Simulation summary

alpha-quartz SiO2 [P3221], As on Si's site next to interstitial H, charge +1, spin 1/2, about C1 symmetry / DD-PBE0 on HSE06 geometries (remark: this charge is never the stable one) / net spin on all the As atoms: 0.42 electrons / net spin on all the H atoms: 0.01 electrons / net spin on all the O atoms: 0.56 electrons / net spin on all the Si atoms: 0.01 electrons
zinc blende gallium(III) arsenide [F-43m, cubic], O-for-As substitution, S = 1/2 center, net charge 0, symmetry ~C3v / r2SCAN on HSE06 geometries (remark: this charge is never the stable one) / net spin on all the As atoms: 0.32 electrons / net spin on all the Ga atoms: 0.59 electrons / net spin on all the O atoms: 0.09 electrons
diamond cubic Si [Fd-3m], As on Si's site next to Pt on Si's site, charge 0, spin 1/2, about Cs symmetry / r2SCAN on HSE06 geometries / net spin on all the As atoms: 0.01 electrons / net spin on all the Pt atoms: 0.22 electrons / net spin on all the Si atoms: 0.77 electrons